Q: What does DD-PBE0 on HSE06 geometries give for Si on Al's site next to a vacancy of O in θ-Al2O3 (C2/m) (charge 0, spin 1/2, on the Al site with 4 O at a mean 1.77 Å and the O site with 3 Al at a mean 1.79 Å, about C1 symmetry, nucleus: O with 1 Si at 1.75 Å and 3 Al at 1.94 to 2.10 Å, 4.46 Å from the atom with the most spin)?
A: The isotropic part of the ¹⁷O hyperfine tensor is -49.4 MHz, the anisotropic ¹⁷O hyperfine coupling constant b (A∥ = a + 2b) is -5.25 MHz, the C_Q(¹⁷O) is -2.82 MHz and the Voronoi atomic spin population ρ is 0.036 electrons.

Task: estimate the HSE result for Si on Hf's site next to W on Hf's site in monoclinic HfO2 (P21/c) (charge -2, spin 1, about C1 symmetry, nucleus: O with 3 Hf at 2.07 to 2.12 Å, 3.84 Å from the atom with the most spin) (remark: may be spin-contaminated).
Answer: isotropic part of the ¹⁷O hyperfine tensor 23.0 MHz, anisotropic ¹⁷O hyperfine coupling constant b (A∥ = a + 2b) 2.48 MHz, C_Q(¹⁷O) 0.94 MHz, asymmetry parameter η 0.47, Voronoi atomic spin population ρ -0.052 electrons and integrated s spin density inside the atomic PAW sphere -0.005 electrons